With r2SCAN, we obtain for Pb incorporated on the Zr sublattice (Pb_Zr) in WC-type ZrTe (1 in every 18 substituted) a substitution energy of 3.12 eV. Calculations on the Pd₂AuBi (110) surface (Fm-3m, #225) (7.0 Å slab) with PBEsol yield a WF of 4.66 eV. Experimentally, undoped SiC (4H, P63mc) has a band gap of 3.26 eV (indirect). With HSE06, we obtain for Sn substituting for C (site 2 of 2) in 4H-SiC (P63mc) (1 in 36) a calculated max. energy gap near EF of 1.698 eV and a calculated HOMO-LUMO gap of 1.698 eV. Calculations on Ru incorporated on the Si sublattice (Ru_Si) in epsilon-FeSi (P2₁3, #198) (1 in every 16 substituted) with AM05 (remark: doubtful: the moment doesn't fit the electron count, so bands are partly filled on this k-mesh) yield a total spin magnetic moment of the cell of 13.55 μB and a maximum site-projected spin moment of 1.669 μB. Calculations on Te incorporated on the vanadium sublattice (Te_V) in zircon-type ScVO₄ (1 in every 8 substituted) with HSE06 yield an a of 6.785 Å, a length of lattice vector c of 6.190 Å, a ⟨d⟩ from the doped site to its 4 NNs of 1.894 Å and a relative change in volume per atom of 1.819 %. With r2SCAN+SOC, we obtain for TmCrO4 (I41/amd) a maximum site-projected spin moment of 1.775 μB and a largest orbital moment magnitude on any atom of 1.072 μB. Calculations on the GeSi₅ (001) surface (P2₁/m, #11) (hydrogen-terminated film, 9.5 Å thick) with PBEsol yield a surface formation energy with respect to the bulk and H₂ molecules of 0.152 J m-2. Calculations on Re substituting for Nb in NbS (P3m1) (1 in 18) with r2SCAN+SOC yield a near-Fermi-level density of states (DOS, window half-width ≈ 0.4 eV) of 0.573 states/eV per atom.